Gold-197 Mössbauer spectra of rhombohedral AuSn3Te4 in #160 was studied in r²SCAN+rVV10, where its gold quadrupole splitting Δ equals -0.51 mm/s, its gold electric field gradient (Vzz) equals -4.83 ×10²¹ V/m² and its ηQ(Au) equals 0.00.